trigonal Zn7CdS8 [P3m1]
functional: r²SCAN
lowest zone-center optical phonon frequency (negative if imaginary): 28.93 cm^-1
orientationally averaged electronic relative permittivity ε_r,∞: 5.456
directionally averaged long-wavelength refractive index: 2.336
refractive index difference n_e − n_o: 0.023

rhombohedral GeSi11 [R3]
functional: LDA
lowest zone-center optical phonon frequency (negative if imaginary): 88.10 cm^-1

triclinic WGaAl5O12 [P1]
functional: SevenNet-l3i5 (machine-learned potential)
lowest zone-center optical phonon frequency (negative if imaginary): 153.8 cm^-1

ZnSeO4 [F-43m]
functional: PBEsol
lowest zone-center optical phonon frequency (negative if imaginary): -354.9 cm^-1

trigonal ZnCdTe2 [P3m1], +1.5% biaxial (0001) strain at constant perpendicular cell length
functional: bond-order (force field)
lowest zone-center optical phonon frequency (negative if imaginary): 62.04 cm^-1

beta-SiC, (111) in-plane biaxial strain of -1%
functional: PBEsol
lowest zone-center optical phonon frequency (negative if imaginary): 794.1 cm^-1
orientationally averaged electronic relative permittivity ε_r,∞: 7.026
directionally averaged long-wavelength refractive index: 2.651
refractive index difference n_e − n_o: 0.017
lab value: unstrained SiC (3C, F-43m): electronic permittivity = 6.52 (300 K); unstrained SiC (phase not stated): size of the birefringence = 0.043 (single crystal, at 589 nm); unstrained SiC (β, F-43m): refractive index = 2.63 (at 589 nm)

ScInSTe2, two-dimensional structure, under an in-plane biaxial strain of +2%
functional: PET-OMat-S (machine-learned potential)
lowest zone-center optical phonon frequency (negative if imaginary): -29.33 cm^-1

Na2MgCd [P63/mmc]
functional: PET-MAD-S 1.6 (machine-learned potential)
lowest zone-center optical phonon frequency (negative if imaginary): 40.28 cm^-1

trigonal ZnCdS2 [P3m1], (11-20) in-plane biaxial strain of -1%
functional: PBEsol
lowest zone-center optical phonon frequency (negative if imaginary): 53.86 cm^-1

InGaNSb [Pmm2]
functional: PBEsol
lowest zone-center optical phonon frequency (negative if imaginary): 79.37 cm^-1

tetragonal Al2CoRu [P4/mmm], strained +4.5% in shear between [110] and [001]
functional: PBEsol
lowest zone-center optical phonon frequency (negative if imaginary): 181.6 cm^-1

hexagonal close-packed Ru, (0001) in-plane biaxial strain of +1%
functional: PBEsol
lowest zone-center optical phonon frequency (negative if imaginary): 195.4 cm^-1

cubic AlOs2Nb [Fm-3m]
functional: PBEsol
lowest zone-center optical phonon frequency (negative if imaginary): 189.9 cm^-1

orthorhombic TiTaSi2 [Cmmm]
functional: MACE-MPA-0 (machine-learned potential)
lowest zone-center optical phonon frequency (negative if imaginary): 51.53 cm^-1

orthorhombic TiSiO4 [Cmmm], (001) in-plane biaxial strain of +2%
functional: PBE
remark: doubtful
lowest zone-center optical phonon frequency (negative if imaginary): -106.3 cm^-1
orientationally averaged electronic relative permittivity ε_r,∞: 5.806

orthorhombic NbTiSi2 [Immm], -2.4% [010] uniaxial strain
functional: PBEsol
lowest zone-center optical phonon frequency (negative if imaginary): 89.35 cm^-1

orthorhombic NbTi [Cmmm]
functional: SevenNet-l3i5 (machine-learned potential)
lowest zone-center optical phonon frequency (negative if imaginary): 88.36 cm^-1

trigonal CdBeNCl [P3m1], P = 5 GPa
functional: PBEsol
lowest zone-center optical phonon frequency (negative if imaginary): 30.64 cm^-1

InAlSb2 [P-4m2], at 2 GPa
functional: PBE
lowest zone-center optical phonon frequency (negative if imaginary): 55.77 cm^-1

Si3As4 [I-43d]
functional: PET-OMAD-S (machine-learned potential)
lowest zone-center optical phonon frequency (negative if imaginary): 53.64 cm^-1

rhombohedral CdMgSe2 [R3m], lattice fixed to that of MgZnSe2
functional: PET-MAD-S 1.6 (machine-learned potential)
lowest zone-center optical phonon frequency (negative if imaginary): 26.72 cm^-1

Sb2SSeTe, two-dimensional structure, under an in-plane biaxial strain of +3%
functional: PBE+D3(BJ)
lowest zone-center optical phonon frequency (negative if imaginary): 42.68 cm^-1

Sc2AlN3 [P-3m1]
functional: CHGNet 0.3.0+D3(BJ) (machine-learned potential)
lowest zone-center optical phonon frequency (negative if imaginary): 140.2 cm^-1

rhombohedral Sc2SeTe2 [R-3m]
functional: LDA
lowest zone-center optical phonon frequency (negative if imaginary): 61.36 cm^-1